Computed values

Compound; System; Method; Remark; Result
gas-phase reaction BH3 → BH2 + H; -; a collision-limit estimate on r²SCAN-D4//PBE0-D3(BJ) with Lindemann falloff; not checked against measurements; log k upper limit (base 10, k in s⁻¹) at 300 °C and 100 Pa N2 -26.8
BuNH2 adsorbed on bare α-MoO3(010); coverage 0.77 per nm², intact; HSE06-D3//r²SCAN+rVV10; -; E_ads (negative for stable adsorption) -0.50 eV